compound; space group; system; method; remark; density of states within about 0.4 eV of the Fermi level [states/eV per atom]
ZrTiNO; R3m; Nb at the Ti position, x_Nb = 14.3%; r2SCAN; -; 0.374
Sn3CGe2; P3m1; neutral Sn vacancy (next to 1 C), calculated in a cell of 24 atoms; PBEsol; doubtful; 0.331
GeSi9C2; P1; neutral C vacancy (site 1 of 2), calculated in a cell of 24 atoms; r2SCAN; -; 0.124
MgAgN; Pnma; -; vdW-DF-C09; -; 0.161
CaF2-type PtGa2; -; -; vdW-DF-cx; doubtful; 0.439
Sn5C4Ge; Cm; -; r2SCAN; -; 0.159
Hf2S3Te; P3m1; neutral O interstitial, 24-atom cell; PBE+D3(BJ); doubtful: the average over energy may be far from the value at the Fermi level itself, and can even change the other way; 0.171
Nb4P4SeS3; C2; -; r2SCAN; doubtful: the average over energy may be far from the value at the Fermi level itself, and can even change the other way; 0.470